First-principles data

Calculations on a surface In atom (bonded to 3 P, and to N of the adsorbate; 0.3 Å below the adsorbate-free surface's top heavy atom) beside intact adsorbed SiMe3(NMe2) on clean (110)-oriented InP surface (at a coverage of 0.68/nm²) with r2SCAN ΔSCF on r2SCAN+rVV10 geometries (remark: its lab check passed, but had no case like this) yield a XPS chemical shift of In 3d5/2 from the substrate component of 0.06 eV, an initial-state part of BE(In 3d5/2) − BE(substrate In 3d5/2) of -0.14 eV and an In 3d5/2 XPS shift due to final-state effects, measured from the substrate's own peak of 0.20 eV.